## FeCo4Ni3B4 (space group Amm2)
DFT-HSE06 results
density of states within about 0.4 eV of the Fermi level: 0.254 states/eV per atom
spin polarisation near the Fermi level: -21.95 %
largest spin moment on one atom: 3.075 μB

## HfTi2AlN (space group Cmcm)
DFT-r2SCAN results
density of states within about 0.4 eV of the Fermi level: 0.517 states/eV per atom

## Ti5 W1 Zn2 (space group I4/mmm), Hf_Ti center (next to 8 Ti, 2 W and 4 Zn), 1 in 20
DFT-PBEsol results
density of states within about 0.4 eV of the Fermi level: 1.270 states/eV per atom

## Hf4 Se8 Sn1 Te2 (space group P3m1), Sb_Te center (site 1 of 2), 1 in 6
MVS results
density of states within about 0.4 eV of the Fermi level: 0.090 states/eV per atom

## Cu2 Ga1 Ni1 Sc4 (space group R3̄m)
HSEsol results
density of states within about 0.4 eV of the Fermi level: 0.525 states/eV per atom

## Hf2 Mg2 Ti1 (space group I4/mmm), Hᵢ⁰ center, 25-atom cell
DFT-HSE06 results
density of states within about 0.4 eV of the Fermi level: 0.495 states/eV per atom

## Al1 Ir1 Ta1 (space group P6̄2m), Pt_Ir center (next to 6 Al, 2 Ir and 3 Ta), 1 in 9
DFT-HSE06 results
density of states within about 0.4 eV of the Fermi level: 0.303 states/eV per atom

## Bi1 In10 Sn4 (space group I4/m), V_In⁰ center (10-fold site), 30-atom cell
HSEsol results
remark: doubtful
density of states within about 0.4 eV of the Fermi level: 0.332 states/eV per atom

## ZrAu2Al (space group Fm-3m), Ti substituting for Zr, 1 in 8
TM results
density of states within about 0.4 eV of the Fermi level: 0.403 states/eV per atom

## FeNi5W2 (space group I4/mmm)
DFT-r2SCAN results
density of states within about 0.4 eV of the Fermi level: 1.122 states/eV per atom
shear modulus (Hill average): 90.49 GPa
Young's modulus (Hill average): 244.6 GPa
highest zone-centre vibration of the computed cell: 256.9 cm⁻¹
Poisson's ratio (Hill average): 0.351
longitudinal speed of sound in a polycrystal: 5.552 km/s

## Ca4 Pd3 Zn1 (space group Pmm2)
r2SCAN+rVV10 results
density of states within about 0.4 eV of the Fermi level: 0.429 states/eV per atom

## A15 Nb₃Te, In_Nb center, 1 in 24
DFT-r2SCAN results
density of states within about 0.4 eV of the Fermi level: 0.568 states/eV per atom